Calculated properties

1. Mo12NiSi3 (space group Pmmm): DFT-r2SCAN stiffness coefficient c44 117 GPa, stiffness coefficient c55 117 GPa, stiffness coefficient c66 116 GPa
2. Ta2Ni2Ga (space group Cmmm): DFT-r2SCAN stiffness coefficient c11 316 GPa, stiffness coefficient c12 148 GPa, stiffness coefficient c13 169 GPa, stiffness coefficient c22 362 GPa, stiffness coefficient c23 129 GPa, stiffness coefficient c33 279 GPa